{"formula": "MgZn3O4", "sg": "Pm", "xc": "MACE-MPA-0 (machine-learned potential)", "formation energy per atom [eV atom⁻¹]": -1.87}
{"formula": "W2MoGeSi5", "sg": "Cm", "xc": "r²SCAN", "shortest W–neighbor distance in the first coordination shell [Å]": 2.576, "largest W–ligand distance in the first coordination shell [Å]": 2.662}
{"formula": "Hf2S5SeZr", "sg": "#156", "xc": "HSEsol", "computed smallest direct gap [eV]": 1.802}
{"formula": "HfO4V", "sg": "#115", "xc": "LDA+U", "atomic volume [Å³/atom]": 9.7}